Task: estimate the r2SCAN result for a (110)-oriented Ag1 Au2 Nb1 surface (P4/mmm, #123) (8.1-Å-thick slab).
Answer: mean nearest-neighbor separation 2.834 Å, z_max − z_min of the slab's atomic positions 6.252 Å and minimum interatomic distance 2.783 Å

Task: estimate the HSE06@PBE result for Si_{Ge}^0 (site 1 of 3) in Ge3 N8 Si1 Sn2 (Pm, #6) (28-atom simulation cell).
Answer: calculated maximum gap around the Fermi energy 2.797 eV and calculated HOMO-LUMO gap 2.797 eV

Q: What does BEEF-vdW give for a (110)-oriented C1 Hf3 Si1 surface (Cmcm, #63) (13.0-Å-thick slab)?
A: The electronic DOS in a window of about ±0.2 eV centered on the Fermi energy is 0.595 states/eV per atom.

Q: What does PET-OMat-S+D3(BJ) (machine-learned potential) give for V_{Zn}^0 (site 3 of 3) in Cd1 Mg4 O8 Zn3 (Pm, #6) (32-atom cell, μi = μi(pure element))?
A: The formation enthalpy is 5.92 eV.

Task: estimate the PBEsol result for V_{Fe}^0 (site 2 of 4) in Fe13 Si3 (Pm-3m, #221) (32-atom supercell, Fe-rich conditions).
Answer: formation enthalpy 2.57 eV

Task: estimate the M05-2X result for Sn_{Te} in altaite (PbTe) (1/16 substitution).
Answer: cell spin magnetic moment 2 Bohr magnetons and maximum local spin moment 0.551 Bohr magnetons

Task: estimate the r2SCAN result for Pd_{Ca} in Ca1 Cu2 O3 (Pmmn, #59) (1/8 substitution).
Answer: electronic DOS in a window of about ±0.4 eV centered on the Fermi energy 0.311 states/eV per atom

Task: estimate the r2SCAN result for a (100)-oriented C1 Ge3 Si4 surface (I-42m, #121) (13.1-Å-thick slab).
Answer: surface energy per unit area 1.53 J/m²

Q: What does rev-vdW-DF2 give for V_{Ta}^0 (site 3 of 3) in As2 P3 Ta5 (P-6m2, #187) (30-atom simulation cell)?
A: The electronic DOS in a window of about ±0.4 eV centered on the Fermi energy is 0.495 states/eV per atom.

Q: What does HSE12+SOC give for a (110)-oriented Fe1 Hf1 Mg1 Sc1 surface (P4mm, #99) (8.6-Å-thick slab)?
A: The electronic DOS in a window of about ±0.2 eV centered on the Fermi energy is 0.298 states/eV per atom.

Task: estimate the r2SCAN result for P2 Pt4 Sb4 Sr1 (Cc, #9) (remark: doubtful: the gap is so narrow that the bands may be inverted).
Answer: hole effective mass mh* harmonically averaged over directions 0.285 m_0

Task: estimate the PBEsol result for Ge1 Si1 Ti1 Zr1 (Pm, #6) (remark: doubtful: the average over energy may be far from the value at the Fermi level itself, and can even change the other way).
Answer: electronic DOS in a window of about ±0.4 eV centered on the Fermi energy 0.425 states/eV per atom

Q: What does EAM (force field) give for Au4 Ni5 (I4/mmm, #139)?
A: The mean atomic volume is 13.7 Å³ per atom.

Task: estimate the HSE06 result for K1 Pt1 Rb1 Te2 (Imm2, #44).
Answer: calculated direct band gap 2.214 eV and hole effective mass mh* harmonically averaged over directions 0.520 m_0

Q: What does rev-vdW-DF2 give for a 2D form of As1 Cl1 Se1 (P21/m, #11) (1-layer slab)?
A: The cleavage energy is 0.25 J/m².

Q: What does SCAN+rVV10 give for a neutral As-on-In antisite (site 3 of 5) in In7AlAs8 (Pmm2) (32-atom cell, from the pure elements) (remark: doubtful: it includes the strain energy of another functional's geometry)?
A: The formation enthalpy is 1.86 eV.